Simulation summary

Formula & System & Theory & Remark & Result \\
\hline
germanium (100) surface, 2×1 dimer reconstruction, with one hydrogen atom on each dimer atom & reaction Ge-H* + aniline → Ge-NHPh* + H2, in-plane cell area 1.28 nm² & ωB97M-V//r2SCAN+rVV10 & not checked against measurements & reaction energy with the products still adsorbed, referenced to the separated reactants -0.10 eV; overall energy change of reaction from isolated reactants to isolated products -0.04 eV; product desorption energy 0.07 eV \\
clean Cu(111) & reaction [C4H9S]* + AlHMe2 → Me* + [C4H9S]AlHMe (AlHMe2 = hydridodimethylaluminium) at a full inhibitor layer of butanethiol (bound by BuSH → C4H9S* + ½ H2; 6.1 per nm²), in-plane cell area 1.48 nm² & rev-vdW-DF2//r2SCAN+rVV10 & not checked against measurements & overall energy change of reaction from isolated reactants to isolated products 0.89 eV \\
bare WC(0001) with W termination & HfCl4 adsorbed on a full inhibitor layer of (dimethylamino)trimethylsilane (bound by SiMe3(NMe2) → SiC4H12N* + CH3*; 1.1 per nm²), in-plane cell area 0.88 nm² & transition-state theory on rev-vdW-DF2//r2SCAN+rVV10 & not checked against measurements; with estimated vibrations & Arrhenius activation energy of molecular desorption at 250 °C 1.66 eV; log10 of the molecular desorption rate constant in s⁻¹ at 150 °C -2.2; log10 of the molecular desorption rate constant in s⁻¹ at 250 °C 1.6; log10 of the molecular desorption rate constant in s⁻¹ at 350 °C 4.1 \\
non-crystalline HfO$_2$ with 6.7 surface OH groups per square nanometer & reaction C3H4F3S* → C3H3F3 + S* + H* at a full inhibitor layer of CF3C2H4SH (bound by CF3C2H4SH + OH* → C3H4SF3* + H2O; 3.3 per nm²), in-plane cell area 1.19 nm² & transition-state theory on rev-vdW-DF2//r2SCAN+rVV10 & r2SCAN+rVV10 missed its lab check on layers' densities and losses; one patch of a glass that a learned potential made; with estimated vibrations & log10(k$_f$/s⁻¹) at 250 °C -4.3 \\
disordered RuO$_2$/Ru(0001) with 3.8 OH nm⁻², a stand-in for ruthenium's native oxide & reaction O-H* + Zr(NMe2)4 → O-Zr(NMe2)3* + HNMe2 (Zr(NMe2)4 = tetrakis(dimethylamido)zirconium), 1.57 nm² supercell, gas pressure 10 Pa & transition-state theory on r2SCAN+rVV10 & this method missed its lab check on sticking probabilities; includes a change of the surface's moments; includes a rearrangement of the surface; one patch of a glass that a learned potential made & activation energy for reaction out of the adsorbed state from the Arrhenius equation at 250 °C 0.05 eV; log10 of the attempt frequency for reaction from the adsorbed state in s⁻¹ at 250 °C 12.8; decadic logarithm of the rate coefficient in s⁻¹ for reaction out of the adsorbed state at 250 °C 12.4 \\
bare TiN(100) & reaction [C4H9S]* + InMe3 → Me* + [C4H9S]InMe2 (InMe3 = trimethylindium) at a full inhibitor layer of butanethiol (bound by BuSH → C4H9S* + ½ H2; 5.6 per nm²), 1.78 nm² cell, gas at 10 Pa & transition-state theory on r2SCAN+rVV10 & not checked against measurements; from a constrained structure, not a true saddle; its electronic state is in doubt; the constraint may raise the top; the reference layer relaxed to a lower form; with estimated vibrations & activation energy for reaction out of the adsorbed state from the Arrhenius equation at 250 °C 1.95 eV; log10 of the attempt frequency for reaction from the adsorbed state in s⁻¹ at 250 °C 11.2; decadic logarithm of the rate coefficient in s⁻¹ for reaction out of the adsorbed state at 250 °C -7.6 \\
Si(100)-(2×1), with one H on each dimer atom, carrying the product of MoOF4 → MoOF4* (with new covalent bonds, with further changes of bonds) & reaction MoF4(μ-O)* + H2 → MoHF3(μ-O)* + HF, 1.18 nm² cell & r2SCAN+rVV10 & not checked against measurements; other bonds change too; the precursor's own reaction is doubtful & reaction energy with the products still adsorbed, referenced to the separated reactants 0.31 eV; overall energy change of reaction from isolated reactants to isolated products 0.69 eV; product desorption energy 0.38 eV \\
Si$_{0.5}$Ge$_{0.5}$(100) whose mixed Si-Ge dimers bear OH on Si and H on Ge, on alternating sides of the row & reaction O-[C3H9Si]* + Ru(EtCp)2 → O-Ru(EtCp)* + [C3H9Si]EtCp (Ru(EtCp)2 = bis(ethylcyclopentadienyl)ruthenium) at a full inhibitor layer of (dimethylamino)trimethylsilane (bound by SiMe3(NMe2) + H* → SiC3H9* + C2H7N; 3.3 per nm²), in-plane cell area 1.22 nm² & optB88-vdW//r2SCAN+rVV10 & not checked against measurements; from a constrained structure, not a true saddle; one random arrangement of the alloy & apparent activation energy relative to the separated reactants 5.72 eV; transition-state energy relative to the adsorbed state 6.47 eV \\
clean (001) surface of C54-TiSi$_2$ & reaction C2H3O2* + H2 → AcOH + H* at a full inhibitor layer of acetic acid (bound by AcOH → C2H3O2* + H*; 3.2 per nm²), in-plane cell area 1.57 nm² & RPBE//r2SCAN+rVV10 & r2SCAN+rVV10 missed its lab check on layers' densities and losses; other bonds change too; the saddle covers only part of the step; the slab has a lower form & transition-state energy relative to the adsorbed state 0.79 eV; apparent activation energy relative to the separated reactants 0.82 eV; max ΔE‡ from a minimum on the path 0.68 eV \\
clean W(110) & reaction MoO2(acac)2 → C10H13MoO6* + H* (by C-H scission; MoO2(acac)2 = bis(acetylacetonato)dioxomolybdenum) at a full inhibitor layer of acetic acid (bound by AcOH → C2H3O2* + ½ H2; 7.4 per nm²), less one molecule per cell,, in-plane cell area 1.48 nm² & r2SCAN+rVV10 & - & Bader charge on the reacting W atom in the transition state 0.20 e; Bader charge on the reacting C atom in the transition state -0.18 e; Bader charge on the reacting H atom in the transition state -0.17 e \\
non-crystalline SiO$_2$ with 4.1 surface OH groups per square nanometer & reaction [C6H5O]* + Ru(tmm)(CO)3 → [C6H5O]Ru(tmm)(CO)2* + CO (Ru(tmm)(CO)3 = tricarbonyl(trimethylenemethane)ruthenium) at a full inhibitor layer of phenol (bound by phenol + OH* → C6H5O* + H2O; 4.1 per nm²), 1.45 nm² supercell, gas pressure 10 Pa & transition-state theory on r2SCAN+rVV10 & not checked against measurements; from a constrained structure, not a true saddle; one patch of a glass that a learned potential made; the slab has a lower form; with estimated vibrations & activation energy for reaction out of the adsorbed state from the Arrhenius equation at 250 °C 4.50 eV; log10 of the attempt frequency for reaction from the adsorbed state in s⁻¹ at 250 °C 11.9; decadic logarithm of the rate coefficient in s⁻¹ for reaction out of the adsorbed state at 250 °C -31.5; log10 of the reactive sticking probability at 250 °C -44.8 \\
amorphous TiO$_2$ with 4.1 OH per square nanometre, following O-H* + MoO$_2$Br$_2$ → O-MoO$_2$Br* + HBr & H2 adsorbed, in-plane cell area 1.46 nm² & r2SCAN+rVV10 & one patch of a glass that a learned potential made; the precursor's own reaction is doubtful & nearest-neighbor distance from the molecule's H to surface Ti 3.16 Å; net Bader charge of the adsorbed molecule 0.00 e \\
clean Mo(110) & MoCl5 adsorbed on a full inhibitor layer of (dimethylamino)dimethyl(3,3,3-trifluoropropyl)silane (bound by SiMe2(C2H4CF3)(NMe2) → SiC7H15NF3* + ½ H2; 2.0 per nm²), less one molecule per cell,, in-plane cell area 1.54 nm² & optB88-vdW//r2SCAN+rVV10 & not checked against measurements; its electronic state is in doubt & adsorption energy of the intact molecule, negative when bound -6.33 eV \\
bare tetragonal W2N(001), of the β-Mo2N type & reaction Ru(tmm)(CO)3 → C7H5O3Ru* + H* (by C-H scission, on the surface's metal atoms; Ru(tmm)(CO)3 = tricarbonyl(trimethylenemethane)ruthenium), 1.46 nm² cell, gas at 10 Pa & transition-state theory on optB88-vdW//r2SCAN+rVV10 & r2SCAN+rVV10 missed its lab check on sticking probabilities; its electronic state is in doubt; the slab has a lower form & log10 k$_r$ (reverse reaction, k$_r$ in s⁻¹) at 250 °C 5.6; log10 of the reactive sticking probability at 250 °C 0.0 \\
bare Co(0001) & reaction Ru(EtCp)2 → Ru(EtCp)* + EtCp* (Ru(EtCp)2 = bis(ethylcyclopentadienyl)ruthenium) at a full inhibitor layer of acetic acid (bound by AcOH → C2H3O2* + ½ H2; 6.8 per nm²), less one molecule per cell,, 1.47 nm² cell, gas at 10 Pa & transition-state theory on rev-vdW-DF2//r2SCAN+rVV10 & not checked against measurements; from a constrained structure, not a true saddle; the inhibitors move aside, over an unknown barrier; with estimated vibrations & decadic logarithm of the rate coefficient in s⁻¹ for reaction out of the adsorbed state at 250 °C -30.5 \\
OH-terminated hexagonal La$_2$O$_3$(0001) at a coverage of 10.0 OH nm⁻² & reaction O-H* + HfCl4 → O-HfCl3* + HCl at a full inhibitor layer of butanethiol (bound by BuSH + OH* → C4H9S* + H2O; 5.8 per nm²), in-plane cell area 1.20 nm² & ωB97M-V//r2SCAN+rVV10 & not checked against measurements; other bonds change too; the slab has a lower form; the surface has many forms, and lower ones may exist & overall energy change of reaction from isolated reactants to isolated products 0.87 eV \\
β-Si$_3$N$_4$(0001) with 6.0 OH/nm² and 6.0 NH/nm² & reaction O-[C4H12NSi]* + MoCl5 → O-MoCl4* + [C4H12NSi]Cl at a full inhibitor layer of bis(dimethylamino)dimethylsilane (bound by SiMe2(NMe2)2 + H* → SiC4H12N* + C2H7N; 2.0 per nm²), in-plane cell area 1.50 nm² & r2SCAN+rVV10 & an unconfirmed saddle; the slab has a lower form & reacting Si–Cl bond distance at the saddle point 2.29 Å; reacting Mo–O bond distance at the saddle point 2.28 Å; reacting Si–O bond distance at the saddle point 2.28 Å; reacting Mo–Cl bond distance at the saddle point 2.54 Å \\
clean Ru(0001) & (cyclopentadienyl)tris(dimethylamido)hafnium adsorbed on a full inhibitor layer of butyltrihydroxysilane (bound by Si(nBu)(OH)3 → SiC4H11O3* + ½ H2; 5.1 per nm²), in-plane cell area 1.57 nm² & optB88-vdW//r2SCAN+rVV10 & not checked against measurements & adsorption energy of the intact molecule, negative when bound -0.95 eV \\
non-crystalline Al$_2$O$_3$ with 7.2 surface OH groups per square nanometer & reaction [C8H18O3P]H* + MoCl5 → [C8H18O3P]MoCl4* + HCl at a full inhibitor layer of octylphosphonic acid (bound by OctPO3H2 → OctPO3H2*; 4.5 per nm²), in-plane cell area 1.11 nm² & HSE06-D3(BJ)//r2SCAN+rVV10 & not checked against measurements; from a constrained structure, not a true saddle; one patch of a glass that a learned potential made; the reference layer relaxed to a lower form; the slab has a lower form & apparent activation energy relative to the separated reactants 2.19 eV; transition-state energy relative to the adsorbed state 2.81 eV \\
amorphous MoO$_3$ with 4.1 × 10¹⁴ OH/cm² (model of Mo native oxide) & reaction Hf(MeCp)2Me2 → HfC13H17* + CH3* (Hf(MeCp)2Me2 = dimethylbis(methylcyclopentadienyl)hafnium), in-plane cell area 1.46 nm² & rev-vdW-DF2//r2SCAN+rVV10 & not checked against measurements; its electronic state is in doubt; one patch of a glass that a learned potential made; the path was followed in a higher electronic state; the product isn't quite the equation's & reaction energy with the products still adsorbed, referenced to the separated reactants -1.88 eV \\
GaN(0001) with θ(OH) = 0.75 and θ(H$_2$O) = 0.25 per top-layer Ga atom & reaction Mo(CO)6 → Mo(CO)5* + CO, 1.05 nm² supercell, gas pressure 10 Pa & transition-state theory on rev-vdW-DF2//r2SCAN+rVV10 & this method missed its lab check on sticking probabilities; the polar slab has an unscreened field; the slab has a lower form & activation energy for reaction out of the adsorbed state from the Arrhenius equation at 250 °C 1.43 eV; decadic logarithm of the rate coefficient in s⁻¹ for reaction out of the adsorbed state at 250 °C -1.0; log10 k$_r$ (reverse reaction, k$_r$ in s⁻¹) at 250 °C 6.1; log10 of the reactive sticking probability at 250 °C -15.5 \\
CoSi$_2$(111) terminating in a Si-Co-Si sandwich layer, without adsorbates & reaction C4H9S* → C4H9* + S* at a full inhibitor layer of butanethiol (bound by BuSH → C4H9S* + H*; 3.6 per nm²), in-plane cell area 1.10 nm² & optB88-vdW//r2SCAN+rVV10 & r2SCAN+rVV10 missed its lab check on layers' densities and losses & activation barrier 1.34 eV \\
AlN(0001), with NH2 on three in four of the top Al atoms and NH3 on the rest, carrying the product of RuCpEt(CO)2 → Ru(C5H5)Et(CO)* + CO & reaction Ru(C5H5)Et(CO)* + H2 → Ru(C5H5)Et(CO)(H2) (which leaves the surface, with the co-reactant's H-H bond parted), in-plane cell area 1.00 nm² & HSE06-D3(BJ)//r2SCAN+rVV10 & not checked against measurements; the polar slab has an unscreened field; the precursor's own reaction is doubtful & transition-state energy relative to the adsorbed state 0.67 eV; apparent activation energy relative to the separated reactants 0.57 eV; reaction energy with the products still adsorbed, referenced to the separated reactants -0.47 eV; overall energy change of reaction from isolated reactants to isolated products 0.12 eV; product desorption energy 0.59 eV \\
bare Ir(111) & HfCl4 adsorbed on a full inhibitor layer of aniline (bound by aniline → aniline*; 1.3 per nm²), less one molecule per cell,, 1.59 nm² cell & r2SCAN+rVV10 & not checked against measurements; a better pose may have been missed & adsorption energy of the intact molecule, negative when bound -2.47 eV \\
amorphous WO3 with 4.1 OH per nm² (a model of tungsten's native oxide), carrying the product of O-H* + RuCpEt(CO)2 → O-Ru(C5H5)(CO)2* + C2H6 & reaction Ru(C5H5)(CO)2* + H2 → RuH(CO)2* + CpH, in-plane cell area 1.46 nm² & ωB97M-V//r2SCAN+rVV10 & not checked against measurements; a lower path may exist; one patch of a glass that a learned potential made; the precursor's own reaction is doubtful & transition-state energy relative to the adsorbed state 1.72 eV; apparent activation energy relative to the separated reactants 1.61 eV \\